DFT results

With r²SCAN, we obtain for Zn₄ScLa₃ [#123] a heat of formation of -0.32 eV/atom.
With HSE12s, we obtain for the (110) surface of ZrHf₄C₅ [#139] (4.6 Å slab) (remark: doubtful: it includes the strain energy of another functional's geometry) a surface formation energy of 1.91 J/m2.
Calculations on the (110) surface of WCu4Al3 [P4/mmm] (7.8 Å film) with HSEsol yield a density of states within about 0.2 eV of the Fermi energy of 0.202 states/eV per atom.
Calculations on the (110) surface of In₄Rh₅Mn [#123] (6.7 Å slab) with HSE03 yield an E_vac − E_F of 4.50 eV.
Calculations on ZrCrTa2C4 [C2/m] with HSE06 yield a cell volume per atom of 11.2 A^3/atom.
With HSE06, we obtain for the (110) surface of Rh₄IrNb₅ [#123] (8.0 Å slab) a computed band gap E_g of 0.00 eV.
Calculations on the (100) surface of MoSi2-type AlAu₂ (11.7 Å slab) with HSE06 (remark: doubtful: it includes the strain energy of another functional's geometry) yield a surface formation energy of 1.25 J/m2.
Calculations on Co₂B [#139] with r²SCAN yield a Debye characteristic temperature from elastic data of 432.5 K.
Calculations on D022 Ni₃V [#139] with LDA yield a density of states within about 0.4 eV of the Fermi energy of 0.805 states/eV per atom.
Calculations on the (100) surface of NiRu₃Y₄ [#139] (11.9 Å slab) with HSE06 yield a density of states within about 0.2 eV of the Fermi energy of 0.478 states/eV per atom.
Calculations on Sr₅O₄ [#87] with LDA yield a computed band gap E_g of 0.00 eV.
With GAM, we obtain for a neutral missing In atom (v(In)) (next to 1 In and 3 Te) in GaInSTe [#6] (32-atom simulation cell) (remark: doubtful) a total spin moment per cell of 0.929 Bohr magnetons.
Calculations on a neutral Mg antisite on the Cd site (Mg(Cd)) (site 2 of 2) in HgCd₂Mg₃Te₆ [#8] (36-atom simulation cell) with HSE06 yield an average outward displacement of the defect's nearest neighbors of -0.037 angstrom and a largest displacement magnitude among host-lattice atoms of 0.041 angstrom.
With r²SCAN, we obtain for a neutral Mn antisite on the Ag site (Mn(Ag)) in Al₂AgMn [#123] (32-atom supercell, referenced to the pure elements) a defect formation enthalpy ΔH_f of -0.07 eV.
Calculations on KNaSmNbO5 [P4/nmm] with PBEsol yield a computed band gap E_g of 0.00 eV.
Calculations on the (100) surface of SnKBr₃ [#63] (6.4 Å slab) with PBEsol yield an E_vac − E_CBM of 3.03 eV.
Calculations on Ga4P2AsSb [P2221] with HSE06 yield a computed largest energy gap near the Fermi level of 1.327 eV and a computed energy of the lowest unoccupied state relative to the highest occupied state of 1.327 eV.
Calculations on TaTi2C2Si [P-3m1] with EV93 yield a density of states within about 0.4 eV of the Fermi energy of 0.279 states/eV per atom.
Calculations on the (100) surface of Cd5SSe4 [I-4m2] (6.4 Å film) with HISS yield an E_vac − E_VBM of 6.47 eV.
Calculations on the (110) surface of Pd₅Ge [#12] (4.4 Å slab) with HSE06 yield a density of states within about 0.2 eV of the Fermi energy of 0.412 states/eV per atom.
With r²SCAN, we obtain for the (110) surface of Ag₄Au [#139] (4.1 Å slab) a surface formation energy of 1.05 J/m2.
Calculations on AlGa₅P₄Sb₂ [#25] with r²SCAN yield a lattice constant a of 4.015 angstrom, a lattice parameter b of 12.06 angstrom and a length of lattice vector c of 5.674 angstrom.
Calculations on AlInTi₂ [#123] with MACE-MPA-0 (machine-learned potential) yield a lowest ω_opt(Γ) (< 0 if imaginary) of 108.7 1/cm.
With HSE06, we obtain for the (11-20) surface of HgGa4Sb4Te [R3m] (4.4 Å film) a computed minimum direct band gap of 1.922 eV.
Calculations on a (100)-cut slab of Al₂AuPtLa (with a thickness of about 9 Å, orientation given in the ordered crystal's own axes) with HSE06 yield an E_vac − E_F of 3.90 eV.
With rev-vdW-DF2, we obtain for Ba substituting for Sr (site 1 of 2) in Sr2Cu [Pnma] (1 in 16) a density of states within about 0.4 eV of the Fermi energy of 0.808 states/eV per atom.
Calculations on the (001) surface of SrZrO3 [C2/c] (11.1 Å film) with r²SCAN yield an E_vac − E_CBM of 1.48 eV.
With r²SCAN, we obtain for a (110)-cut slab of CuAgScY (roughly 10 angstroms thick) an E_vac − E_F of 3.42 eV.
With N12, we obtain for a Cd dopant on a Na site (Cd(Na)) in AgNaF₂ [#194] (1 of 8 replaced) a reflectivity R(λ = 589 nm) of 3.586 %, a RI at 589 nm of 1.465, a k at 589 nm of 0.038, a RI at 193 nm of 1.543 and a k at 193 nm of 0.558.
With HISS, we obtain for the (111) surface of Al₂Y₆C [#225] (11.1 Å slab) a computed band gap E_g of 0.00 eV.
With EAM (force field), we obtain for AuPt₂Fe [#123] (remark: doubtful: it relaxed to a cell whose proportions differ from the given one's by over 8%; without LO-TO splitting) a highest Γ-point phonon frequency of 227 1/cm.
Calculations on the (11-20) surface of PdLaP [#194] (6.3 Å slab) with HISS yield an E_vac − E_CBM of 3.20 eV.